Calculated properties

Compound  Space group  System  Functional  Remark  Result
Sr2PbO4-type Cd$_{2}$SnO$_{4}$  -  scandium dopant on a tin site, 1 in 4  r2SCAN  -  unit-cell edge length a 5.576 Å; b-axis length 9.933 Å; cell length c 3.197 Å; mean dopant-site bond length (CN = 6) 2.126 Å; relative change in volume per atom -0.288 %
fluorite-type PtSn$_{2}$(110) slab  -  4.6 Å film  vdW-DF3-opt1  doubtful  E$_{vac}$ − E$_{F}$ 4.57 eV
Sn$_{2}$BiSbSeS$_{4}$  Cm, monoclinic  -  r2SCAN  -  V/N 27.3 Å³ per atom
Rb2OsF6  Fm-3m  -  r²SCAN+D3(BJ)-ATM  -  V/N 17.3 Å³ per atom
BaCoGa$_{4}$  Pmma, orthorhombic  neutral gallium vacancy defect (7-fold site), 24-atom cell  PBEsol+DMFT  -  largest long-lived d-shell local moment in the paramagnetic state 0.159 μB; max. d-shell μ$_{inst}$ 1.381 μB
NiCu$_{2}$O$_{4}$  Fddd, orthorhombic  palladium dopant on a nickel site, 1 in 4  PBEsol+DMFT  -  largest long-lived d-shell local moment in the paramagnetic state 2.675 μB; max. d-shell μ$_{inst}$ 2.754 μB
In$_{8}$GaSn$_{6}$  R$\bar{3}$, rhombohedral  -  HSE06  -  DOS within ~0.4 eV of E$_{F}$ 0.402 states/eV per atom
Ca$_{2}$In$_{8}$Sn  Cmmm, orthorhombic  gallium dopant on an indium site (site 3 of 3), 1 in 24  LDA  doubtful: it includes the strain energy of another functional's geometry  substitution energy 0.17 eV